Simulation summary

Within rev-vdW-DF2, the band of the antisymmetric C-H stretch of CH3 bonded to O (4 modes per cell) at the reacting site after the step O-Hf(OMe)3* + H2O → O-Hf(OH)(OMe)2* + MeOH (earlier: Hf(OMe)4 monomer binds at O-H and loses OMe as MeOH) on hydroxylated (101) face of α-cristobalite SiO₂ with 4.9 OH nm⁻² present as single silanols (1.6 nm² cell) (remark: not checked against measurements; the product may have lower forms) is found to have an absolute IR intensity A per cell (E-field perpendicular to the surface) of 25 km/mol.